Computed values

silicon ditelluride, neutral Te-site vacancy (V$_\text{Te}$) (site 2 of 2) in a sheet, 24-site supercell
functional: HSE12
E$_{vac}$ − E$_{CBM}$: 3.3 eV

hexagonal Mg$_{15}$Mn [P-6m2, No. 187], neutral Mg-site vacancy (V$_\text{Mg}$) (site 2 of 5), 48-site supercell
functional: r2SCAN
average DOS within approximately ±0.4 eV of the Fermi level: 0.376 states/eV per atom
near-E$_{F}$ spin polarization: -14.30 %
net magnetic moment of the simulation cell (spin only): 12.12 Bohr magnetons
max. atomic spin moment m$_{s}$: 4.096 Bohr magnetons

orthorhombic V$_{3}$GaN [Cmcm, No. 63]
functional: r2SCAN+D3(BJ)
average DOS within approximately ±0.4 eV of the Fermi level: 0.686 states/eV per atom

monoclinic Ga$_{4}$N$_{3}$P [Pm, No. 6], substitutional C on the N site (C$_\text{N}$) (site 3 of 3), substituted fraction x = 1/12
functional: HSE06
remark: doubtful
net magnetic moment of the simulation cell (spin only): 0.000 Bohr magnetons
max. atomic spin moment m$_{s}$: 0.000 Bohr magnetons

tetragonal MgCdZn$_{2}$S$_{4}$ [I-42m, No. 121], substitutional O on the S site (O$_\text{S}$), substituted fraction x = 1/20
functional: DD-PBE0
computed maximum gap around the Fermi energy: 3.260 eV
computed E$_{gap}$ (HOMO-LUMO): 3.260 eV

tetragonal MgPd$_{7}$As$_{2}$Te$_{2}$ [I4/mmm, No. 139], substitutional S on the Te site (S$_\text{Te}$), substituted fraction x = 1/4
functional: N12
remark: doubtful: it includes the strain energy of another functional's geometry
substitutional energy: 1.0 eV

tetragonal Ba$_{2}$MgPd$_{4}$Sb$_{3}$ [P-4m2, No. 115], neutral Pd on the Sb site (Pd$_\text{Sb}$) (4-fold site), 30-site supercell
functional: optB88-vdW
average DOS within approximately ±0.4 eV of the Fermi level: 0.532 states/eV per atom

rhombohedral Sn$_{3}$Te$_{4}$ [R-3m, No. 166]
functional: r2SCAN+rVV10
cell parameter a: 4.279 Å
unit cell dimension c: 42.28 Å

Sc3ZnGa2 [P-3m1], Pb substituting for Ga (site 2 of 3), 1 in 12
functional: PBEsol
average DOS within approximately ±0.4 eV of the Fermi level: 0.574 states/eV per atom

tetragonal Ca$_{5}$Ga(110) slab [P4/mmm, No. 123], thickness t = 10.6 Å
functional: PBEsol
average nearest-neighbor distance: 3.408 Å
slab thickness between the outermost nuclei: 8.171 Å
shortest interatomic distance: 3.054 Å

tetragonal Fe$_{3}$Pt$_{2}$(101) slab [I4/mmm, No. 139], thickness t = 7.9 Å
functional: r2SCAN
average nearest-neighbor distance: 2.519 Å
slab thickness between the outermost nuclei: 7.624 Å
shortest interatomic distance: 2.423 Å

orthorhombic WAl$_{3}$ [Pmm2, No. 25], substitutional Ta on the W site (Ta$_\text{W}$), substituted fraction x = 1/8
functional: SCAN+rVV10
average DOS within approximately ±0.4 eV of the Fermi level: 0.318 states/eV per atom

CaLa2Te3 [P-3m1], neutral La-on-Ca antisite, 24-atom cell
functional: PBEsol
average DOS within approximately ±0.4 eV of the Fermi level: 0.573 states/eV per atom

tetragonal Pt$_{4}$NiCu$_{4}$(001) slab [I4/mmm, No. 139], thickness t = 5.5 Å
functional: r2SCAN
average DOS within approximately ±0.2 eV of the Fermi level: 0.902 states/eV per atom
near-E$_{F}$ spin polarization: -28.57 %
max. atomic spin moment m$_{s}$: 1.252 Bohr magnetons

tetragonal Ni$_{2}$ZrGe$_{2}$ [P4/nmm, No. 129]
functional: PBEsol
remark: without LO-TO splitting
ω$_{max}$(Γ): 330 1/cm

orthorhombic Rh$_{3}$CuAl$_{4}$ [Pmmm, No. 47], substitutional Ni on the Cu site (Ni$_\text{Cu}$), substituted fraction x = 1/4
functional: r2SCAN+rVV10
substitutional energy: -0.7 eV